## MnCsP in P4/nmm
HSE06 hybrid DFT results
theoretical energy band gap: 1.55 eV